a free-standing (11-20) film of 10 cation layers cut from wurtzite (P63mc) ZnO, with 1 × (O replaced by 2 F) on each face per 29 Å² cell by r²SCAN+rVV10 (remark: not checked against measurements) -> surface stress component parallel to the 5.20 Å lattice vector (positive = tensile) -0.14 N/m, surface stress in the in-plane direction orthogonal to the 5.20 Å edge of the surface cell (positive values tensile) -0.20 N/m, absolute shear surface stress along the 5.20 Å lattice vector 0.02 N/m